DFT results

| Compound | System | Theory | Remark | Result |
|---|---|---|---|---|
| isolated neutral P–Sc atom pair | collision: head-on, energy: CM frame, electronic state: lowest found | scalar-relativistic r²SCAN | not checked against measurements | distance of closest approach at 1000 eV 0.4438 Å; distance of closest approach at 3000 eV 0.2878 Å |
| isolated neutral Y–Nb atom pair | collision: head-on, energy: CM frame, electronic state: lowest found | scalar-relativistic MP2 | not checked against measurements; less sure, as one determinant describes the pair poorly; far from CCSD(T), as second order isn't enough | distance of closest approach at 1 eV 1.789 Å; distance of closest approach at 3 eV 1.718 Å |
| an isolated pair of neutral Ca and Au atoms | lowest electronic state found, head-on collision, by centre-of-mass energy | scalar-relativistic r²SCAN | not checked against measurements | distance of closest approach at 1 eV 1.888 Å; distance of closest approach at 3 eV 1.792 Å; distance of closest approach at 10 eV 1.602 Å; distance of closest approach at 30 eV 1.370 Å; distance of closest approach at 100 eV 1.099 Å; distance of closest approach at 300 eV 0.862 Å |
| isolated neutral Fe–Sn atom pair | collision: head-on, energy: CM frame, electronic state: lowest found | scalar-relativistic Hartree-Fock | not checked against measurements | distance of closest approach at 1000 eV 0.615 Å; distance of closest approach at 3000 eV 0.4397 Å |
| isolated neutral Si–Tc atom pair | collision: head-on, energy: CM frame, electronic state: lowest found | scalar-relativistic Hartree-Fock | not checked against measurements | distance of closest approach at 1 eV 1.889 Å; distance of closest approach at 3 eV 1.766 Å; distance of closest approach at 10 eV 1.530 Å; distance of closest approach at 30 eV 1.289 Å; distance of closest approach at 100 eV 1.013 Å; distance of closest approach at 300 eV 0.765 Å |
| isolated neutral Si–Rh atom pair | collision: head-on, energy: CM frame, electronic state: lowest found | scalar-relativistic r²SCAN | not checked against measurements | distance of closest approach at 1 eV 1.574 Å; distance of closest approach at 3 eV 1.520 Å; distance of closest approach at 10 eV 1.396 Å; distance of closest approach at 30 eV 1.221 Å; distance of closest approach at 100 eV 0.992 Å; distance of closest approach at 300 eV 0.764 Å |
| an isolated pair of neutral F and K atoms | lowest electronic state found, head-on collision, by centre-of-mass energy | scalar-relativistic MP2 | not checked against measurements | distance of closest approach at 1 eV 1.475 Å; distance of closest approach at 3 eV 1.411 Å; distance of closest approach at 10 eV 1.252 Å; distance of closest approach at 30 eV 1.012 Å; distance of closest approach at 100 eV 0.767 Å; distance of closest approach at 300 eV 0.575 Å |
| isolated neutral Co–Ni atom pair | collision: head-on, energy: CM frame, electronic state: lowest found | scalar-relativistic CCSD(T) | not checked against measurements | distance of closest approach at 30 eV 1.162 Å; distance of closest approach at 300 eV 0.721 Å; distance of closest approach at 1000 eV 0.523 Å; distance of closest approach at 3000 eV 0.3735 Å |